Calculated properties

Q: What does HSE06 ΔSCF on r2SCAN+rVV10 geometries give for a surface O atom (bonded to H and 3 Zr; donating an H bond to O; 1.3 Å below the adsorbate-free surface's top heavy atom) beside reacted tBuCOOH (split into C5H9O2 (on Zr) and H (on O)) on hydroxylated monoclinic ZrO2(-111), with 4.5 bridging OH per nm² (coverage 0.75 per nm²) (remark: its lab check passed, but had no case like this; other products may be lower)?
A: The O 1s BE (vs. E_vac of the adsorbate-free surface, one-point calibration to experiment) is 536.17 eV and the EB(O 1s) − EB(substrate O 1s) is 1.54 eV.

Task: estimate the PBEsol result for a palladium-for-silicon substitution in 4H-silicon carbide (4H, Si(h) site, charge state -1, 3 unpaired electrons) (remark: its small supercell probably lowers the symmetry; from a small supercell, whose images affect the defect strongly).
Answer: minimum principal value of the onsite force-constant tensor Φii of the palladium atom 13.1 eV/Å², intermediate principal on-site spring constant k_mid of palladium 13.3 eV/Å² and on-site force constant of Pd along the stiffest direction 13.6 eV/Å²